Compound  Case  Functional  Remark  Result
the gas-phase reaction HfCl2(NMe2)2 → HfCl2(NMe2) + NMe2  -  CCSD(T)//PBE0-D3(BJ)  not checked against measurements  bond strength as the dissociation enthalpy at T = 298 K 404.7 kJ mol⁻¹
gas-phase reaction AsCl2(NHtBu) → AsCl2 + NHtBu  -  ωB97M-V//PBE0-D3(BJ)  not checked against measurements  bond strength as the dissociation enthalpy at T = 298 K 272.8 kJ mol⁻¹; reaction Gibbs free energy at 298 K and 1 bar 216 kJ mol⁻¹; reaction Gibbs free energy at 500 K and 1 bar 176 kJ mol⁻¹; reaction Gibbs free energy at 700 K and 1 bar 136 kJ mol⁻¹
gas-phase reaction Ti(NMe2)3(OPh) → Ti(NMe2)3 + OPh  -  ωB97M-V//PBE0-D3(BJ)  not checked against measurements; unsure, as CCSD(T) disagrees  bond strength as the dissociation enthalpy at T = 298 K 368.9 kJ mol⁻¹; reaction Gibbs free energy at 298 K and 1 bar 315 kJ mol⁻¹; reaction Gibbs free energy at 500 K and 1 bar 276 kJ mol⁻¹; reaction Gibbs free energy at 700 K and 1 bar 236 kJ mol⁻¹
gas-phase reaction MoCl3(NH2)2 → MoCl2(NH2)2 + Cl  -  ωB97M-V//PBE0-D3(BJ)  -  bond strength as the dissociation enthalpy at T = 298 K 271.1 kJ mol⁻¹; reaction Gibbs free energy at 298 K and 1 bar 224 kJ mol⁻¹; reaction Gibbs free energy at 500 K and 1 bar 193 kJ mol⁻¹; reaction Gibbs free energy at 700 K and 1 bar 161 kJ mol⁻¹
gas-phase reaction Pd(hfac)2 → Pd(hfac) + hfac  hfac: hexafluoroacetylacetonato  r2SCAN-D4//PBE0-D3(BJ)  not checked against measurements; the functionals disagree widely  bond strength as the dissociation enthalpy at T = 298 K 376.5 kJ mol⁻¹
gas-phase reaction SeEt2 → SeEt + Et  -  CCSD(T)//PBE0-D3(BJ)  -  bond strength as the dissociation enthalpy at T = 298 K 269.0 kJ mol⁻¹
gas-phase reaction AlCl2(OAc) → AlCl2 + OAc  -  r2SCAN-D4//PBE0-D3(BJ)  not checked against measurements  bond strength as the dissociation enthalpy at T = 298 K 535.0 kJ mol⁻¹
gas-phase reaction GeCl3(dmae) → GeCl3 + dmae  dmae: 2-dimethylaminoethoxo  CCSD(T)//PBE0-D3(BJ)  not checked against measurements  bond strength as the dissociation enthalpy at T = 298 K 390.9 kJ mol⁻¹
gas-phase reaction Si(vinyl)4 → Si(vinyl)3 + vinyl  -  ωB97M(2)//PBE0-D3(BJ)  not checked against measurements  bond strength as the dissociation enthalpy at T = 298 K 410.6 kJ mol⁻¹
gas-phase reaction HfCl3(SH) → HfCl3 + SH  -  r2SCAN-D4//PBE0-D3(BJ)  not checked against measurements  bond strength as the dissociation enthalpy at T = 298 K 384.7 kJ mol⁻¹
the gas-phase reaction HfCp(NH2)3 → HfCp(NH2)2 + NH2  -  ωB97M(2)//PBE0-D3(BJ)  not checked against measurements  bond strength as the dissociation enthalpy at T = 298 K 429.6 kJ mol⁻¹
gas-phase reaction MnCp(CO)2(PEt3) → MnCp(CO)2 + PEt3  -  PBE0-D3(BJ)  this method missed its lab check; a ground state's spin is unsure  bond strength as the dissociation enthalpy at T = 298 K 203.9 kJ mol⁻¹; ΔS_rxn at 298 K and 1 bar 230 J/(mol K)
gas-phase reaction ScCp2(NEtMe) → ScCp2 + NEtMe  -  PBE0-D3(BJ)  not checked against measurements  bond strength as the dissociation enthalpy at T = 298 K 294.5 kJ mol⁻¹; ΔS_rxn at 298 K and 1 bar 219 J/(mol K)
the gas-phase reaction ReO3(NEtMe) → ReO3 + NEtMe  -  ωB97M(2)//PBE0-D3(BJ)  not checked against measurements  bond strength as the dissociation enthalpy at T = 298 K 361.5 kJ mol⁻¹
the gas-phase reaction AgH → Ag + H  -  r2SCAN-D4//PBE0-D3(BJ)  not checked against measurements  bond strength as the dissociation enthalpy at T = 298 K 231.3 kJ mol⁻¹
the gas-phase reaction SbH2(OMe) → SbH2 + OMe  -  r2SCAN-D4//PBE0-D3(BJ)  not checked against measurements  bond strength as the dissociation enthalpy at T = 298 K 247.3 kJ mol⁻¹
gas-phase reaction Zr(MeCp)(OH)3 → Zr(MeCp)(OH)2 + OH  -  CCSD(T)//PBE0-D3(BJ)  not checked against measurements  bond strength as the dissociation enthalpy at T = 298 K 490.3 kJ mol⁻¹
gas-phase reaction MoCl5(NMe3) → MoCl5 + NMe3  -  PBE0-D3(BJ)  this method missed its lab check  bond strength as the dissociation enthalpy at T = 298 K 81.7 kJ mol⁻¹; ΔS_rxn at 298 K and 1 bar 167 J/(mol K)
gas-phase reaction Al(NMe2)(OiPr)2 → Al(NMe2)(OiPr) + OiPr  -  ωB97M(2)//PBE0-D3(BJ)  not checked against measurements  bond strength as the dissociation enthalpy at T = 298 K 484.4 kJ mol⁻¹
gas-phase reaction GaEt3 → GaEt2 + Et  -  ωB97M(2)//PBE0-D3(BJ)  not checked against measurements  bond strength as the dissociation enthalpy at T = 298 K 298.5 kJ mol⁻¹
gas-phase reaction SiF4(NCMe) → SiF4 + MeCN  NCMe: acetonitrile  PBE0-D3(BJ)  not checked against measurements; a ligand is only loosely held  bond strength as the dissociation enthalpy at T = 298 K 11.0 kJ mol⁻¹; ΔS_rxn at 298 K and 1 bar 104 J/(mol K)
the gas-phase reaction RuBr4 → RuBr3 + Br  -  r2SCAN-D4//PBE0-D3(BJ)  not checked against measurements  bond strength as the dissociation enthalpy at T = 298 K 214.1 kJ mol⁻¹
gas-phase reaction Cu(tfac)2 → Cu(tfac) + tfac  tfac: trifluoroacetylacetonato  PBE0-D3(BJ)  not checked against measurements  bond strength as the dissociation enthalpy at T = 298 K 310.7 kJ mol⁻¹; ΔS_rxn at 298 K and 1 bar 213 J/(mol K)
the gas-phase reaction ZnMe(hfac) → ZnMe + hfac  hfac: hexafluoroacetylacetonato  r2SCAN-D4//PBE0-D3(BJ)  not checked against measurements  bond strength as the dissociation enthalpy at T = 298 K 426.8 kJ mol⁻¹
gas-phase reaction ZrCp2Cl2 → ZrCp2Cl + Cl  -  PBE0-D3(BJ)  not checked against measurements  bond strength as the dissociation enthalpy at T = 298 K 420.7 kJ mol⁻¹; ΔS_rxn at 298 K and 1 bar 145 J/(mol K)
gas-phase reaction Ru(iPrCp)2 → Ru(iPrCp) + iPrCp  -  PBE0-D3(BJ)  not checked against measurements  bond strength as the dissociation enthalpy at T = 298 K 575.6 kJ mol⁻¹; ΔS_rxn at 298 K and 1 bar 250 J/(mol K)
gas-phase reaction Si(CH2Ph)(NMe2)3 → Si(NMe2)3 + CH2Ph  -  ωB97M(2)//PBE0-D3(BJ)  -  bond strength as the dissociation enthalpy at T = 298 K 345.5 kJ mol⁻¹
the gas-phase reaction Pd(C5Me5)2 → Pd(C5Me5) + C5Me5  -  ωB97M(2)//PBE0-D3(BJ)  not checked against measurements; far from the other functionals; a ground state's spin is unsure  bond strength as the dissociation enthalpy at T = 298 K 301.9 kJ mol⁻¹
gas-phase reaction AlH3(OH2) → AlH3 + H2O  -  r2SCAN-D4//PBE0-D3(BJ)  this method missed its lab check  bond strength as the dissociation enthalpy at T = 298 K 82.2 kJ mol⁻¹
gas-phase reaction Cr(CO)5(PMe3) → Cr(CO)4(PMe3) + CO  -  PBE0-D3(BJ)  this method missed its lab check  bond strength as the dissociation enthalpy at T = 298 K 191.7 kJ mol⁻¹; ΔS_rxn at 298 K and 1 bar 154 J/(mol K)
gas-phase reaction SiMe3(acac) → SiMe3 + acac  acac: acetylacetonato  PBE0-D3(BJ)  not checked against measurements  bond strength as the dissociation enthalpy at T = 298 K 389.4 kJ mol⁻¹; ΔS_rxn at 298 K and 1 bar 191 J/(mol K)
gas-phase reaction WCl6 → WCl5 + Cl  -  PBE0-D3(BJ)  spin-orbit coupling is treated only roughly  bond strength as the dissociation enthalpy at T = 298 K 213.6 kJ mol⁻¹; ΔS_rxn at 298 K and 1 bar 158 J/(mol K)